Calculated properties

Compound & Symmetry & Case & Method & Remark & Result \\
\hline
orthorhombic calcium orthostannate & Imma, orthorhombic & oxygen monovacancy, Wyck. 8h, x/a = 0, y/b = 0.04, z/c = 0.25 & HSE06 & further charges may be stable & (+1/+2) defect level above the top of the valence band 2.47 eV; (+1/+2) defect level below the bottom of the conduction band 1.26 eV; (0/+1) defect level above the top of the valence band 2.66 eV; (0/+1) defect level below the bottom of the conduction band 1.07 eV \\
monoclinic calcium magnesium tungstate & P2_1/c, monoclinic & lithium incorporated on the magnesium sublattice & r2SCAN with HSE06 band edges & - & ZPL (e⁻ capture at q = 0) 3.69 eV; E_rel (e⁻ capture at q = 0) 1.47 eV; mean energy of the phonons coupled to electron capture by a center of charge 0 53 meV; Huang–Rhys factor (lower bound) for electron capture in the 0 charge state 27.9; classical NMP barrier (e⁻ capture, initial charge state 0) 0.84 eV; emission peak energy for radiative electron capture in charge state 0 2.22 eV \\